the abstraction reaction SiH2I2 + Cl → SiHI2 + HCl in the gas phase was studied in PBE0-D3(BJ)//ωB97X-D3(BJ) (remark: the same calculation in ωB97M-V missed its lab check on activation energies; a lower saddle may exist), where its ΔH‡ (298 K, doublet path, vs. separated reactants) equals -10.2 kJ mol⁻¹.
the gas-phase reaction Ti(OMe)3(OiPr) → TiH(OMe)3 + Me2CO was studied in PBE0-D3(BJ) (remark: not checked against measurements; the saddle lies below the separated products), where its single-step enthalpy barrier at 298 K equals 190.7 kJ mol⁻¹ and its single-step entropy of activation, ΔS‡, at 298 K and 1 bar equals -22 J/(mol K).
Within r2SCAN-D4//PBE0-D3(BJ), the gas-phase reaction BCl2(OtBu) → BCl2(OH) + Me2C=CH2 (remark: not checked against measurements) is found to have a single-step enthalpy barrier at 298 K of 170.3 kJ mol⁻¹.
the gas-phase reaction BH2(vinyl) → BH3 + C2H2 was studied in CCSD(T)//ωB97M-V (remark: not checked against measurements; the saddle lies below the separated products), where its single-step enthalpy barrier at 298 K equals 178.4 kJ mol⁻¹.
Within CCSD(T)//PBE0-D3(BJ), the gas-phase reaction Zr(iPr)(OMe)3 → ZrH(OMe)3 + propene (remark: not checked against measurements) is found to have a single-step enthalpy barrier at 298 K of 135.5 kJ mol⁻¹.
the vapor-phase conversion of TaF5 and SiCl4 into TaClF4 and SiCl3F by exchange of ligands was studied in PW6B95-D3(BJ)//ωB97X-D3(BJ) (remark: not checked against measurements), where its activation enthalpy ΔH‡ at 298 K for the singlet pathway from isolated reactants equals 48.4 kJ mol⁻¹.
Within PBE0-D3(BJ), the gas-phase reaction Hf(nBu)(NMe2)3 → HfH(NMe2)3 + C4H8 (C4H8: 1-butene) (remark: not checked against measurements) is found to have a single-step enthalpy barrier at 298 K of 133.4 kJ mol⁻¹ and a single-step entropy of activation, ΔS‡, at 298 K and 1 bar of -14 J/(mol K).
Within PW6B95-D3(BJ)//ωB97X-D3(BJ), the gas-phase reaction CoCp(CO) + Si(CH3)(OSiH3)3 → Co(Si(OSiH3)3)(CH3)Cp(CO) (second reactant: a molecular model of a methyl; surface modeled: a low-k organosilicate) (remark: not checked against measurements; another of the model's groups binds in the highest saddle, which may lie too low) is found to have an activation enthalpy ΔH‡ at 298 K for the singlet pathway from isolated reactants of 55.3 kJ mol⁻¹.
Within r2SCAN-D4//ωB97X-D3(BJ), the gas-phase reaction HF + SiCl(OSiH3)3 → HCl + SiF(OSiH3)3 (second reactant: a molecular model of a chloride; surface modeled: silica) (remark: not checked against measurements) is found to have an activation enthalpy ΔH‡ at 298 K for the singlet pathway from isolated reactants of 94.7 kJ mol⁻¹.
the gas-phase oxidative addition CoCp(CO) + CH3OH → CoH(CH3O)Cp(CO) was studied in PBE0-D3(BJ)//ωB97X-D3(BJ) (remark: the same calculation in ωB97M-V missed its lab check on activation energies), where its activation enthalpy ΔH‡ at 298 K for the singlet pathway from isolated reactants equals 102.7 kJ mol⁻¹.
the gas-phase reaction TiH(OEt)3 → Ti(OEt)2 + EtOH was studied in ωB97M-V//PBE0-D3(BJ) (remark: not checked against measurements; the saddle lies below the separated products; the program warned about an electronic state; the products need a change of spin), where its single-step enthalpy barrier at 298 K equals 230.0 kJ mol⁻¹, its Gibbs free energy of activation at 298 K and 1 bar (one step) equals 228 kJ mol⁻¹, its Gibbs free energy of activation at 500 K and 1 bar (one step) equals 227 kJ mol⁻¹ and its Gibbs free energy of activation at 700 K and 1 bar (one step) equals 226 kJ mol⁻¹.
Within PW6B95-D3(BJ)//ωB97X-D3(BJ), the vapor-phase conversion of AlH(CH3)2 and Si2H6 into AlH2(CH3) and CH3SiH2SiH3 by exchange of ligands (remark: not checked against measurements) is found to have an activation enthalpy ΔH‡ at 298 K for the singlet pathway from isolated reactants of 76.1 kJ mol⁻¹.
Within rev-vdW-DF2//PBE0-D3(BJ), the gas-phase reaction Al(CH3CH(CH2)CH3)2(Me-amd) → Al(CH3CH(CH2)CH2)(Me-amd) + CH3CH(CH3)CH3 (Me-amd: N,N'-dimethylacetamidinate) (remark: the same calculation in ωB97M-V missed its lab check on main-group barriers) is found to have a single-step activation enthalpy at 298 K of 217.6 kJ mol⁻¹.
Within r2SCAN-D4//ωB97X-D3(BJ), the gas-phase reaction SiCl3(CH2CH2CH3) + Si(O)(OSiH3)3 → SiCl3(CH2CHCH3) + Si(OH)(OSiH3)3 (second reactant: a molecular model of a non-bridging oxygen, which is an Si-O radical; surface modeled: silica) (remark: not checked against measurements; a lower saddle may exist) is found to have a ΔH‡ (298 K, doublet path, vs. separated reactants) of -38.3 kJ mol⁻¹.
the gas-phase addition RuO4 + CH3OH → RuO3(CH3O)(OH) was studied in r2SCAN-D4//ωB97X-D3(BJ) (remark: not checked against measurements), where its activation enthalpy ΔH‡ at 298 K for the singlet pathway from isolated reactants equals 86.3 kJ mol⁻¹.
Within r2SCAN-D4//ωB97X-D3(BJ) (ωB97X-V for some structures), the gas-phase reaction MoOF4 + Si(NH2)4 → Mo(OSi(NH2)3)(NH2)F4 (second reactant: a molecular model of an amino group; surface modeled: silicon nitride) (remark: not checked against measurements; part of the path wasn't followed, so the barrier may be higher) is found to have an activation enthalpy ΔH‡ at 298 K for the singlet pathway from isolated reactants of 47.5 kJ mol⁻¹.
the gas-phase oxidative addition of CH3OH to RhCl(CO) to form RhH(CH3O)Cl(CO) was studied in PBE0-D3(BJ)//ωB97X-D3(BJ) (remark: the same calculation in ωB97M-V missed its lab check on activation energies), where its ΔH‡(298 K) relative to separated reactants on the triplet surface equals 129.3 kJ mol⁻¹.
the gas-phase reaction SiH3(NSi2H6) + HF → SiH2F(NSi2H6) + H2 (NSi2H6: disilylamido) was studied in ωB97M-V//PBE0-D3(BJ) (remark: not checked against measurements; the barrier from the reactants' complex may be much higher), where its enthalpy of activation at 298 K (one step, relative to separated reactants) equals 103.7 kJ mol⁻¹, its Gibbs free energy of activation at 298 K and 1 bar (one step, relative to separated reactants) equals 146 kJ mol⁻¹, its Gibbs free energy of activation at 500 K and 1 bar (one step, relative to separated reactants) equals 174 kJ mol⁻¹ and its Gibbs free energy of activation at 700 K and 1 bar (one step, relative to separated reactants) equals 203 kJ mol⁻¹.
the gas-phase addition Nb((CH3)3CN)(N(CH3)2)3 + H2O → Nb((CH3)3CNH)(N(CH3)2)3(OH) was studied in PW6B95-D3(BJ)//ωB97X-D3(BJ) (remark: not checked against measurements), where its activation enthalpy ΔH‡ at 298 K for the singlet pathway from isolated reactants equals 32.5 kJ mol⁻¹.
Within PBE0-D3(BJ), the gas-phase reaction Mo(NMe2)4 + NH3 → Mo(NH2)(NMe2)3 + HNMe2 (remark: not checked against measurements; the barrier from the reactants' complex may be much higher) is found to have an enthalpy of activation at 298 K (one step, relative to separated reactants) of 50.5 kJ mol⁻¹ and an activation entropy ΔS‡ at 298 K and 1 bar, elementary step, referenced to the isolated reactants of -162 J/(mol K).
Within CCSD(T)//PBE0-D3(BJ), the gas-phase reaction SiMe3(iBu) → SiHMe3 + Me2C=CH2 (remark: not checked against measurements) is found to have a single-step enthalpy barrier at 298 K of 340.9 kJ mol⁻¹.
the gas-phase reaction TaCl4(NHEt) → TaCl4(NH2) + C2H4 was studied in ωB97M(2)//PBE0-D3(BJ) (remark: not checked against measurements), where its single-step enthalpy barrier at 298 K equals 273.0 kJ mol⁻¹.
the gas-phase reaction PtO2 → Pt + O2 was studied in r2SCAN-D4//PBE0-D3(BJ) (remark: the same calculation in ωB97M-V missed its lab check on main-group barriers), where its single-step activation enthalpy at 298 K equals 392.9 kJ mol⁻¹.
the gas-phase reaction Zn(N(CH3)2)(C2H5) → ZnH(N(CH3)2) + C2H4 was studied in ωB97M-V//PBE0-D3(BJ) (remark: this method missed its lab check on main-group barriers), where its single-step activation enthalpy at 298 K equals 199.9 kJ mol⁻¹.
Within CCSD(T)//PBE0-D3(BJ), the gas-phase reaction Ga(NEtMe)3 → Ga(NHMe)(NEtMe)2 + C2H4 (remark: not checked against measurements) is found to have a single-step enthalpy barrier at 298 K of 266.6 kJ mol⁻¹.
the gas-phase reaction Al(acac)(CH3)2 → Al(CH3C(O)CHC(CH2)O)(CH3) + CH4 (acac: acetylacetonate) was studied in ωB97M-V//PBE0-D3(BJ) (remark: this method missed its lab check on main-group barriers), where its single-step activation enthalpy at 298 K equals 223.3 kJ mol⁻¹.
Within ωB97M-V//ωB97X-D3(BJ), the gas-phase oxidative addition IrCp(CO) + H2O → IrHCp(OH)(CO) (remark: this method missed its lab check on activation energies; strong spin-orbit coupling is left out) is found to have a ΔH‡(298 K) relative to separated reactants on the triplet surface of 129.4 kJ mol⁻¹.
Within CCSD(T)//PBE0-D3(BJ), the gas-phase reaction AlH2(N(CH3)2) → AlH3 + CH3NCH2 (remark: the same calculation in ωB97M-V missed its lab check on main-group barriers; the saddle lies below the separated products) is found to have a single-step activation enthalpy at 298 K of 163.3 kJ mol⁻¹.
Within CCSD(T)//ωB97X-D3(BJ), the gas-phase abstraction NbF5 + SiH3 → NbF4 + SiH3F (remark: the same calculation in ωB97M-V missed its lab check on activation energies; its basis overbinds saddles with such heavy atoms, so the barrier is probably too low) is found to have a ΔH‡ (298 K, doublet path, vs. separated reactants) of 4.6 kJ mol⁻¹.
Within ωB97M-V//PBE0-D3(BJ), the gas-phase reaction Sn(NEtMe)4 → SnH(NEtMe)3 + MeN=CHMe (remark: not checked against measurements) is found to have a single-step enthalpy barrier at 298 K of 219.0 kJ mol⁻¹, a Gibbs free energy of activation at 298 K and 1 bar (one step) of 221 kJ mol⁻¹, a Gibbs free energy of activation at 500 K and 1 bar (one step) of 222 kJ mol⁻¹ and a Gibbs free energy of activation at 700 K and 1 bar (one step) of 223 kJ mol⁻¹.
Within PW6B95-D3(BJ)//ωB97X-D3(BJ), the gas-phase abstraction Mo(N(CH3)2)4 + OH → Mo(CH3NCH2)(N(CH3)2)3 + H2O (remark: the same calculation in ωB97M-V missed its lab check on activation energies; spin-contaminated; part of the path wasn't followed, so the barrier may be higher) is found to have a ΔH‡ (298 K, doublet path, vs. separated reactants) of -156.0 kJ mol⁻¹.
the gas-phase reaction Zr(NEt2)4 → Zr(NHEt)(NEt2)3 + C2H4 was studied in PBE0-D3(BJ) (remark: not checked against measurements), where its single-step enthalpy barrier at 298 K equals 254.0 kJ mol⁻¹ and its single-step entropy of activation, ΔS‡, at 298 K and 1 bar equals -16 J/(mol K).